Simulation summary

Crystal; Space group; Functional; Remark; Heat of formation [eV atom⁻¹]
ThCr2Si2-type BaRh2As2; -; r²SCAN+rVV10; doubtful: it includes the strain energy of another functional's geometry; -0.94
LaAgOSe; P4/nmm; SevenNet-l3i5 (machine-learned potential); -; -2.02